* Zr3Si3N8 (space group Pm): PET-OMat-S (machine-learned potential) volume 13.6 Å³/atom
* Al3In (space group Pm-3m), -1.5% biaxial strain in the (111) plane: PBE (remark: without LO-TO splitting) highest zone-center phonon 248 cm-1